Computed values

Compound  Symmetry  System  Method  Heat of solution of Ru [eV]  Heat of solution of Ru at saturation [eV]  Change of volume by one atom of Ru [Å³]
Co7Ni  Fm-3m, cubic  isolated Ru solute atom  r2SCAN  0.53  0.53  4.6